underdense amorphous InGaZnO$_{4}$ of density 4.75 g/cm³, O atom (neighbours Ga at 1.84 Å (which has 4 O), Ga at 1.90 Å (4 O), In at 2.11 Å (4 O); 2.3 Å from the defect) at an O vacancy (charge +2; the missing O was bonded to 1 In and 2 Ga; nearest metals In at 2.5 Å, Ga at 2.6 Å, Ga at 2.8 Å, Zn at 3.3 Å and Zn at 3.3 Å), 1 eV line broadening, absolute energy scale set by the measured peak of ZnO; r2SCAN with half a core hole (remark: such values missed their lab check; a learned potential made the glass); oxygen K-edge photoabsorption onset (defined by σ reaching 0.25 Mb): 531.74 eV; O K-edge XAS centroid (528–548 eV): 539.03 eV; O K-edge XANES peak energy (peak 1 of 2): 535.4 eV; energy of the 2nd of 2 maxima in the oxygen K-edge X-ray absorption spectrum: 538.9 eV